a-InGaZnO4, 13 O atoms (those within 4 Å of the defect) at an O vacancy (charge 0; the missing O was bonded to 3 In and 1 Ga; nearest metals In at 1.9 Å, In at 2.0 Å, In at 2.5 Å, Ga at 2.5 Å and Ga at 2.9 Å) by DFT-r2SCAN (remark: not checked against measurements; a learned potential made the glass) -> average O 1s XPS binding-energy shift (initial-state approximation, referenced to the same atoms without the defect) -0.05 eV